Simulation summary

We ran MACE-MPA-0 (machine-learned potential) on a neutral vacancy on the O sublattice in tetragonal MgO (No. 139) (under -1.2% of biaxial strain in the (001) plane, 32-atom cell, Mg-rich) and found that its ΔE_f is 1.92 eV. When C54 TiSi2 (Fddd) is calculated with PBE, the formation energy is -0.56 eV per atom. Measurements on it find a formation enthalpy of -42.9 kcal/mol, or -0.62 eV/atom (298 K). When cubic BSb (No. 216) is calculated with PBEsol, the compression modulus is 106 GPa. We ran PBE on rhombohedral In₂AlGaO₆ (No. 146) and found that its electron band mass is 0.21 m_e. We ran PW91 on the (100) face of orthorhombic Ga₂Al₃P₃As₂ (No. 44) (4.0 Å film) and found that its E_vac − E_VBM is 5.76 eV. When the (100) surface of AgCuIn4 (I422) (13.5 Å film) is calculated with PBEsol, the work function Φ is 4.06 eV. When triclinic Zn₄Sn₂SiGeN₈ (No. 1) is calculated with r2SCAN, the directionally averaged hole effective mass (harmonic mean) is 0.520 m_e. We ran LDA on a neutral Te-on-Se antisite (site 5 of 5) in trigonal Cd₅HgSe₅Te (No. 156) (36-atom cell, from the pure elements) (remark: doubtful: it includes the strain energy of another functional's geometry) and found that its ΔE_f is 0.42 eV. We ran HSE06@PBE on the (010) face of monoclinic AlB₂N₃ (No. 8) (7.9 Å film) and found that its E_vac − E_VBM is 5.97 eV. When the (0001) face of dhcp Al (No. 194) (11.6 Å film) is calculated with rSCAN, the work function Φ is 4.20 eV. As measured, Al (phase not stated) has a work function of 4.3 eV (very clean surface, typical value). When a two-dimensional crystal of β-GaSe (3 layers) is calculated with MACE-MPA-0+D3(BJ) (machine-learned potential), the cleavage energy E_cl is 0.34 J/m2. We ran PBE on the (100) face of orthorhombic HfZrO₄ (No. 59) (3.6 Å film) and found that its conduction band minimum below the vacuum level is 2.37 eV.